Simulation summary

Compound  Symmetry  System  Method  Remark  Result
the aqueous conversion of [Hf(SO3)(OH)2(H2O)3] (pentagonal bipyramidal, singlet, ligand bound by 2 O) to [Hf(SO3)(OH)2(H2O)2] (octahedral, singlet, ligand bound by 2 O)  -  balanced by liquid water; ligand, in any protonation state: sulfite  PBE0-D3(BJ)/SMD//B3LYP-D4 with no outer waters  not checked against measurements  standard Gibbs energy difference (products − reactants) at 25 °C -9.7 kJ mol⁻¹
isolated neutral Ne–I diatomic system  -  lowest electronic state found  scalar-relativistic r2SCAN  -  energy spacing of the two most stable electronic configurations identified at an interatomic distance of 2.4 Å 0.53 eV; energy spacing of the two most stable electronic configurations identified at an interatomic distance of 2.6 Å 0.31 eV; energy spacing of the two most stable electronic configurations identified at an interatomic distance of 2.8 Å 0.17 eV; energy spacing of the two most stable electronic configurations identified at an interatomic distance of 3 Å 0.09 eV
hydroxylated (0001) surface of α-Al2O3 with a bridging OH density of 15.3 nm⁻²  -  Hf atom (in C9H24HfN3; bonded to 3 N, and to 3 O of the surface) of the adsorbed product of the step O-H* + Hf(NEtMe)4 → O-Hf(NEtMe)3* + HNEtMe, coverage 0.73 per nm²  r2SCAN ΔSCF on r2SCAN+rVV10 geometries  not checked against measurements; the product may have lower forms; less sure for a transition metal in a compound  Hf 4f7/2 core-level shift with respect to Hf bound to 4 N in gas-phase TEMAH -0.97 eV; initial-state part of the Hf 4f7/2 shift (relative to Hf bonded to 4 N in gaseous Hf(NEtMe)4) -0.32 eV; final-state (screening) part of the Hf 4f7/2 shift (relative to Hf bonded to 4 N in gaseous Hf(NEtMe)4) -0.65 eV
ScAl7N8  #8  substitutional C impurity at the Al site, an ordered alloy, on the 2a site with 4 N neighbours at a mean 1.91 Å  r2SCAN  this charge state isn't settled  C–N nearest-neighbour bond length for charge -3 1.31 Å; magnitude of the C displacement from its lattice site for defect charge -3 1.50 Å
splitting of chemisorbed SiHBr2 into adsorbed SiBr2 and a hydrogen adatom on Si-terminated MoSi2(112) with the tetragonal structure  -  -  harmonic transition-state theory on optB88-vdW//rev-vdW-DF2  the same calculation in rev-vdW-DF2 missed its lab check on barriers  decadic logarithm of the forward rate coefficient in s⁻¹ at 200 °C 6.1; decadic logarithm of the forward rate coefficient in s⁻¹ at 300 °C 7.2; decadic logarithm of the forward rate coefficient in s⁻¹ at 400 °C 7.9; base-10 logarithm of the per-site reverse rate constant in s⁻¹ at 300 °C and unit coverages 5.2
dissociative electron attachment to gas-phase SeHI yielding SeH⁻ + I  -  -  ωB97M-V//ωB97X-D3(BJ)  not checked against measurements  thermochemical reaction threshold ΔE(0 K) -0.48 eV
Rh2Si  #62  (110) face, outer planes as cut: Si/Si/Rh/Rh at depths of 0.0/0.2/0.4/0.8 Å, axes: 5.5 × 3.9 × 7.4 Å  RPBE//rev-vdW-DF2  not checked against measurements  E_surf (at mid-range chemical potentials) 1.81 J/m2
non-crystalline In–Ga–Zn oxide with [In]:[Ga]:[Zn] = 1:1:2  -  Ga atom (bonded to 4 O at 1.84 to 1.88 Å), defect-free, quenched sample 4  r2SCAN with semicore states  such values missed their lab check; a learned potential made the glass  C_Q(⁷¹Ga) -11.8 MHz
otherwise H-covered 4H-SiC(0001)  -  reaction SiCl3CH3(g) → SiCl2CH3* + Cl* (dissociative adsorption) at two neighbouring top atoms (bare Si and bare Si), 0.98 nm² cell  rev-vdW-DF2//r2SCAN+rVV10  not checked against measurements; its electronic state is in doubt  reaction energy relative to the separated reactants -2.64 eV
amorphous SiO2 with 4.1 OH per nm²  -  reaction OH* + MeSH → SMe* + H2O (MeSH = methanethiol), 1.45 nm² cell, gas at 10 Pa  transition-state theory on r2SCAN+rVV10  not checked against measurements; one patch of a glass that a learned potential made; the reference surface relaxed to a lower form; the slab has a lower form  Arrhenius activation energy for desorption of the gaseous product at 250 °C 0.33 eV; lg(A/s⁻¹), desorption of the gaseous product, T = 250 °C 15.1; base-10 logarithm of the product desorption rate constant in s⁻¹ at 250 °C 11.9
bare Cu(111)  -  reaction SiMe3(NMe2) → SiMe3* + NMe2* (SiMe3(NMe2) = (dimethylamino)trimethylsilane), 0.88 nm² cell  r2SCAN+rVV10  this method missed its lab check on barriers  barrier height measured from the adsorbed state 1.80 eV; energy of the transition state with respect to the separated reactants 0.87 eV
amorphous Si3N4 with 4.3×10¹⁴ cm⁻² NH2 and 4.3×10¹⁴ cm⁻² NH  -  reaction Mo(CO)6 → Mo(CO)5* + CO at a full inhibitor layer of CF3COOH (bound by CF3COOH + NH2* → C2O2F3* + NH3; 3.4 per nm²), 1.16 nm² cell, gas at 10 Pa  transition-state theory on r2SCAN+rVV10  not checked against measurements; from a constrained structure, not a true saddle; its edge-sharing tetrahedra may be unusually reactive; one patch of a glass that a learned potential made; the slab has a lower form; with estimated vibrations  log10(A / s⁻¹) for the reaction from the adsorbed state at 250 °C 12.2; lg(k/s⁻¹) for the reaction starting from the adsorbed state, 250 °C -6.0